Compound	Symmetry	Case	Method	Remark	net reaction energy per atom removed [eV]
bare (-111) surface of monoclinic ZrO2	-	reaction Zr* + 4 Htfac(g) → Zr vacancy holding 4 H + Zr(tfac)4(g) (tfac = trifluoroacetylacetonate) at a top Zr atom (originally bonded to 6 O), 1.33 nm² cell	rev-vdW-DF2//r²SCAN+rVV10	r2SCAN+rVV10 missed its lab check on which materials etch	-2.30
GaF3(01-12) with one added GaF3 unit	-	reaction Ga* + 3 F* + 3 SiBr4(g) → GaBr3(g) + 3 SiFBr3(g) at the added Ga atom (originally bonded to 6 F), 2.01 nm² cell	RPBE//r²SCAN+rVV10	r2SCAN+rVV10 missed its lab check on which materials etch	-1.94
HfF4(100) with one added HfF4 unit	-	reaction Hf* + 4 F* + 4 CH3OH(g) → Hf(OCH3)4(g) + 4 HF(g) at the added Hf atom (originally bonded to 6 F), 1.52 nm² cell	rev-vdW-DF2//r²SCAN+rVV10	r2SCAN+rVV10 missed its lab check on which materials etch	3.16
5-fold site on the ScF3(100) surface	-	reaction Sc* + 3 F* + 3 Ga(NMe2)3(g) → Sc vacancy + Sc(NMe2)3(g) + 3 GaF(NMe2)2(g) at a top Sc atom (originally bonded to 5 F), 1.62 nm² cell	HSE06-D3(BJ)//r²SCAN+rVV10	r2SCAN+rVV10 missed its lab check on which materials etch; includes a rearrangement of the surface; the vacancy's form may be peculiar to r2SCAN+rVV10	7.70
alpha-AlF3(11-20)	-	reaction Al* + 3 F* + SiI4(g) → Al vacancy + AlF2I(g) + SiFI3(g) at a top Al atom (originally bonded to 5 F), 1.39 nm² cell	rev-vdW-DF2//r²SCAN+rVV10	r2SCAN+rVV10 missed its lab check on which materials etch	3.37
LaCl3 surface with (10-10) orientation	-	reaction La* + 3 Cl* + 2 CF3COOH(g) → La vacancy + LaCl(CF3COO)2(g) + 2 HCl(g) at a top La atom (originally bonded to 8 Cl), 1.96 nm² cell	RPBE//r²SCAN+rVV10	r2SCAN+rVV10 missed its lab check on which materials etch	1.99
SnF4 surface with (001) orientation	-	reaction Sn* + 4 F* + 2 Htfac(g) → Sn vacancy + SnF2(tfac)2(g) + 2 HF(g) (tfac = trifluoroacetylacetonate) at a top Sn atom (originally bonded to 6 F), 1.65 nm² cell	ωB97M-V//r²SCAN+rVV10	r2SCAN+rVV10 missed its lab check on which materials etch	3.33
β-PbF2 (111) surface	-	reaction Pb* + 2 F* + SiI4(g) → Pb vacancy + PbFI(g) + SiFI3(g) at a top Pb atom (originally bonded to 7 F), 1.35 nm² cell	HSE06-D3(BJ)//r²SCAN+rVV10	r2SCAN+rVV10 missed its lab check on which materials etch; may include a rearrangement of the surface; the vacancy's form may be peculiar to r2SCAN+rVV10	2.05
CaF2(111)	-	reaction Ca* + 2 F* + 2 SiH4(g) → Ca vacancy + CaH2(g) + 2 SiH3F(g) at a top Ca atom (originally bonded to 7 F), 1.52 nm² cell	RPBE//r²SCAN+rVV10	r2SCAN+rVV10 missed its lab check on which materials etch	7.26
bulk ZnCl2 crystal	Pna21	etch reaction ZnCl2(s) + 2 H(Me2amd)(g) → Zn(Me2amd)2(g) + 2 HCl(g) (Me2amd = N,N'-dimethylacetamidinate)	HSE06-D3(BJ)//r²SCAN+rVV10	only r2SCAN+rVV10 has a lab check's verdict	2.93
adsorbate-free α-Al2O3(0001)	-	reaction Al* + 3 HCl(g) + PEt3(g) → Al vacancy holding 3 H + AlCl3(PEt3)(g) at a top Al atom (originally bonded to 3 O), 1.37 nm² cell	ωB97M-V//r²SCAN+rVV10	not checked against measurements	-2.93
MgF2 surface with (110) orientation	-	reaction Mg* + 2 F* + CH3CN(g) → Mg vacancy + MgF2(CH3CN)(g) at a top Mg atom (originally bonded to 5 F), 1.58 nm² cell	rev-vdW-DF2//r²SCAN+rVV10	not checked against measurements	4.42
bulk ZrF4	C2/c	etch reaction ZrF4(s) + 2 N2H4(g) → ZrF4(N2H4)2(g)	RPBE//r²SCAN+rVV10	only r2SCAN+rVV10 has a lab check's verdict	-0.85